First-principles data

Compound & Symmetry & System & Theory & Remark & Result \\
\hline
MgScRhPd & F-43m & (110) surface, 8.9 Å film & vdW-DF3-opt1 & - & vacuum work function 4.20 eV \\
scandium orthoaluminate perovskite & - & Ba-on-Sc substitution, substituted fraction x = 1/8 & r²SCAN & - & M_tot per cell 1 μ_B; highest spin magnetic moment among all atomic sites 0.207 μ_B \\
Ru2Ir2CuAl3 & #166 & - & GGA-PBEsol & - & computed E_gap 0.00 eV \\
ordered Zr0.5Ti0.5TaSi4 & #38 & neutral Si-on-Ta antisite defect, 36-atom supercell & r²SCAN+SOC & - & mean density of states in a window of roughly ±0.4 eV centred on E_F 0.351 states/eV per atom \\
LaCrOSe2 & #12 & (010) slab, thickness t = 5.8 Å & HSE & - & E_vac − E_VBM 4.04 eV \\
SbPS4 (antimony thiophosphate) & #20 & - & TASK & - & orientationally averaged effective hole mass (harmonic average) 0.953 m₀ \\
MgTiRhPt & #111 & - & r²SCAN & doubtful & mean density of states in a window of roughly ±0.4 eV centred on E_F 0.616 states/eV per atom \\
BeHg3Te3S & #160 & - & MGGAC & - & orientationally averaged effective hole mass (harmonic average) 0.259 m₀ \\
TiPt8 & #139 & Au-on-Pt substitution (next to 11 Pt and 1 Ti), with 4.17% gold & r²SCAN-L & - & mean density of states in a window of roughly ±0.4 eV centred on E_F 0.839 states/eV per atom \\
Pt3Ag5 & #123 & (110) slab, thickness t = 9.9 Å & HSE & - & mean density of states in a window of roughly ±0.2 eV centred on E_F 0.405 states/eV per atom \\
dolerophanite (Cu2SO5) & - & N-on-O substitution (site 3 of 4), substituted fraction x = 1/20 & PBEsol+DMFT & - & maximum dynamically screened moment of a d shell in the paramagnetic state 0.960 μ_B; max. d-shell μ_inst 1.065 μ_B \\
Sr2LuNbO6 & P21/c & (010) surface, 11.6 Å film & HSE & - & CBM depth below vacuum 1.95 eV \\
Ga2BAs3 & #119 & - & HSE & - & computed E_gap 1.34 eV \\
LaNiAgSi2 & #129 & neutral Ni monovacancy, 30-atom cell, chemical potentials of the pure elements & N12 & doubtful: it includes the strain energy of another functional's geometry & defect formation enthalpy ΔH_f 3.06 eV \\
A15 triniobium germanide & - & Sc-on-Ge substitution, substituted fraction x = 1/8 & HSE & - & mean density of states in a window of roughly ±0.4 eV centred on E_F 0.765 states/eV per atom \\
CaIr2Si & #141 & - & r²SCAN & - & cell parameter a 4.157 Å; c 33.40 Å \\